Calculated properties

LDA predicts that Bi2Sb2S2TeSe3 (Cm, monoclinic) (remark: doubtful: it includes the strain energy of another functional's geometry) has a ΔH_mix relative to BiSbSTe2 (C2/m) and BiSbSSe2 (C2/m) of -8.748 meV/atom.